DFT results

crystal	space group	case	method	result
CrNb4N5	I4/m, tetragonal	(100) facet, film 3.4 angstroms in thickness	PBEsol	surface energy 1.6 J/m^2
ZrTeHI	-	two-dimensional (2D) nanosheet	HSE06	calculated widest DOS gap near the Fermi level E_F 2.332 eV; calculated energy of the lowest unoccupied state relative to the highest occupied state 2.332 eV
double perovskite NiMnIn2O6	-	-	r2SCAN	cell volume per atom 10 Å^3/atom
GaAl3Ni10Mn2	Amm2, orthorhombic	-	MACE-MPA-0 (machine-learned potential)	cell volume per atom 12 Å^3/atom
Ni3Au3Co	Imm2, orthorhombic	-	EAM (force field)	cell volume per atom 14 Å^3/atom
CdGaSbSe	R3m	-	r2SCAN	calculated widest DOS gap near the Fermi level E_F 0.575 eV; calculated energy of the lowest unoccupied state relative to the highest occupied state 0.575 eV
InNi4Pd	F-43m, cubic	gallium atom occupying an indium lattice site (Ga_In), 1-in-4 replacement	r2SCAN+SOC	electronic density of states near the Fermi level (within about 0.4 eV) 1.057 states/eV per atom
LaCu2	-	(110) film, about 13 Å thick, with Ge for the outermost Cu	PBEsol	electronic density of states near the Fermi level (within about 0.2 eV) 0.715 states/eV per atom
PtRhGe2	Pmn21, orthorhombic	(010) facet, film 16.6 angstroms in thickness	HSE06	work function Φ 4.7 eV
Al10Cu2MoW3	P4/mmm, tetragonal	-	r2SCAN	electronic density of states near the Fermi level (within about 0.4 eV) 0.127 states/eV per atom
TiZrSrBaO6	F-43m, cubic	-	SevenNet-0+D3(BJ) (machine-learned potential)	Debye temperature (elastic) 549.0 K
MnCN2	R-3m	-	AK13	largest local magnetic moment (spin contribution) 4.553 Bohr magnetons
Al7GaP8	P3m1, trigonal	neutral phosphorus vacancy (V_P) (site 4 of 8), 64 atoms per supercell, pure elements as reference	MACE-MPA-0+D3(BJ) (machine-learned potential)	energy of formation 3.5 eV
SnIrS4	P2/m, monoclinic	-	HSE06+D3(BJ)	electronic density of states near the Fermi level (within about 0.2 eV) 0.303 states/eV per atom
Ga2NiRh3	P4/mmm, tetragonal	(110) facet, film 4.2 angstroms in thickness	HSE06	work function Φ 4.7 eV
β-BiF3	-	(100) facet, film 16.3 angstroms in thickness	PBEsol	ionization energy 7.3 eV